C7H6O2 [P2_1/c] by r2SCAN+rVV10 → mean electron mass 17.00 m_e
Li3P7 [P2_12_12_1] by HSE06 hybrid DFT → computed least direct gap 2.66 eV, computed band gap with spin-orbit coupling 2.53 eV
Y3Pd2Zn [P-3m1] by r2SCAN meta-GGA → shear modulus 31.5 GPa, Young's modulus 84.1 GPa, Poisson ratio 0.34, density 6.92 g/cm³, hydrostatic bulk modulus 85.0 GPa, universal anisotropy index 0.00
Ba3Al2ThO8 [P-3m1] by r2SCAN meta-GGA → computed least direct gap with spin-orbit coupling 4.51 eV
KZnAsSe3 [P21/m] by r2SCAN+rVV10 → mean Bader charge (K) 0.82 e, mean Bader charge (Zn) 0.77 e, mean Bader charge (As) 0.68 e, mean Bader charge (Se) -0.76 e
Tl2BiP2S7 [C2/c] by r2SCAN+rVV10 → shear modulus 9.6 GPa, Young's modulus 25.1 GPa, Poisson ratio 0.31, density 4.93 g/cm³, hydrostatic bulk modulus 21.1 GPa, universal anisotropy index 2.6
CsAgPSe3 [P2_1/c] by r2SCAN+rVV10 → electron mass (along b) 0.40 m_e, electron mass (at 11° from the normal to the ab plane) 0.51 m_e, electron mass (at 11° from a) 1.1 m_e
NaErO2 [C2/c] by r2SCAN shifted to the HSE06 gap → refractive index at long wavelengths 1.81, electronic permittivity 3.28, refractive index at 589 nm 1.84, birefringence at long wavelengths 0.051, birefringence at 589 nm 0.054, Abbe number 43